Calculated properties

SnGe2Si4 (Imm2), Si(Ge)⁰ (next to 2 Ge and 2 Sn), simulation box of 28 atoms / DFT (LDA) / computed gap between filled and empty levels 0.102 eV
BeCa2N2 (I4/mmm), C(N), substitution level 1/10 / DD-r²SCANH / computed gap between filled and empty levels 0.000 eV / net spin moment of the cell 1 μB / largest spin moment on one atom 0.368 μB
FeGa3 (P42/mnm), Se substituting for Ga (3-fold site), 1 in 24 / N12 / computed gap between filled and empty levels 0.086 eV
AlIn6PSb6 (P1), Al(Sb)⁰ (site 4 of 6), simulation box of 28 atoms / DFT-PBEsol / computed gap between filled and empty levels 0.000 eV
IrLiCs2Br6 (P-3m1), Se(Br), substitution level 1/18 / SCAN+rVV10 / computed gap between filled and empty levels 0.538 eV
double perovskite ReCoSr2O6 / DFT-PBEsol / computed gap between filled and empty levels 0.000 eV
Ge11Si (P31m) / DFT (r2SCAN) / computed gap between filled and empty levels 0.190 eV
Cs2SnBr2Cl4 (I4/mmm) / hybrid DFT (HSE06) / computed gap between filled and empty levels 3.282 eV
Ga3Al2N2P3 (Cm), C substituting for N (next to 2 Al and 2 Ga), 1 in 6 / DFT-PBEsol / computed gap between filled and empty levels 0.000 eV
Al3Ga4N7 (R3m), C(N) (site 7 of 7), doped with 14.3% carbon / hybrid DFT (HSE06) / computed gap between filled and empty levels 0.000 eV
GaIn5Sb6 (P1), Pb(In) (site 2 of 3), substitution level 1/15 / rev-vdW-DF2 / computed gap between filled and empty levels 0.000 eV
LuPdAs (P31m), neutral H interstitial, 27-atom cell / DFT (r2SCAN) / computed gap between filled and empty levels 0.000 eV
NaLa2FeO6 (R-3), Co substituting for Fe, 1 in 4 / mBEEF / computed gap between filled and empty levels 0.000 eV
Al2In4P3As3 (P3m1), Pb(Al) (site 1 of 2), substitution level 1/8 / DFT (r2SCAN) (remark: doubtful: the moment doesn't fit the electron count, so bands are partly filled on this k-mesh) / computed gap between filled and empty levels 0.000 eV
CuAgSr2As2 (P-6m2) / DFT-PBEsol / computed gap between filled and empty levels 0.000 eV
monoclinic FeNa3F6, Mn(Fe), substitution level 1/4 / hybrid DFT (HSE06) / computed gap between filled and empty levels 3.714 eV / net spin moment of the cell 19 μB / largest spin moment on one atom 4.261 μB
Mg2SiO4 (P-3m1), Ag(Si), substitution level 1/4 / DSH / computed gap between filled and empty levels 5.053 eV / net spin moment of the cell 1 μB / largest spin moment on one atom 0.741 μB
In5GaP4Sb2 (C222), neutral In vacancy (site 1 of 3), 24-atom cell / MS1 / computed gap between filled and empty levels 0.000 eV
ordered ZnGe0.5Si0.5N2 (I-42m), V(Si)⁰, simulation box of 40 atoms / DFT (r2SCAN) / computed gap between filled and empty levels 0.111 eV
HgIn2S4 (Fd-3m), neutral S-on-Hg antisite, 28-atom cell / DFT (LDA) / computed gap between filled and empty levels 0.000 eV
LiHg2TlS4 (I-42m), Au substituting for Hg, 1 in 8 / hybrid DFT (HSE06) / computed gap between filled and empty levels 0.000 eV / largest spin moment on one atom 0.245 μB
stannite CdCu2GeTe4, Tl(Cd), substitution level 1/4 / hybrid DFT (HSE06) / computed gap between filled and empty levels 0.000 eV
CuCNS (P63mc), Rh(Cu), doped with 5.56% rhodium / DD-r²SCANH / computed gap between filled and empty levels 2.550 eV / net spin moment of the cell 2 μB / largest spin moment on one atom 1.377 μB
Bi2Se3O10 (C2/c), As substituting for Se (3-fold site), 1 in 6 / DD-RSH-CAM / computed gap between filled and empty levels 3.640 eV / net spin moment of the cell 1 μB / largest spin moment on one atom 0.171 μB
Ga2B2P3Sb (P1), Si(P) (site 2 of 6), substitution level 1/12 / DFT-PBEsol / computed gap between filled and empty levels 0.000 eV
GaSrP (Pnma) / AM05 / computed gap between filled and empty levels 0.000 eV
In7As4Sb3 (R3), P(As) (site 2 of 2), substitution level 1/8 / DFT-PBEsol / computed gap between filled and empty levels 0.000 eV
zincblende HgS, Cl(S), substitution level 1/16 / DFT (r2SCAN) / computed gap between filled and empty levels 0.000 eV
Cd3Sn3WO12 (R3), neutral Sn vacancy, 38-atom cell / DSH / computed gap between filled and empty levels 3.046 eV / net spin moment of the cell 2 μB / largest spin moment on one atom 0.874 μB
Sc2S3 (R-3), neutral Sc vacancy (site 1 of 3), 30-atom cell / hybrid DFT (HSE06) / computed gap between filled and empty levels 0.000 eV
SnPb3SSe3 (R3m), V(Pb)⁰ (site 2 of 3), simulation box of 32 atoms / DFT-PBEsol / computed gap between filled and empty levels 0.000 eV
AlBaSiF (P4/nmm), V(F)⁰, simulation box of 32 atoms / DFT (r2SCAN) / computed gap between filled and empty levels 0.000 eV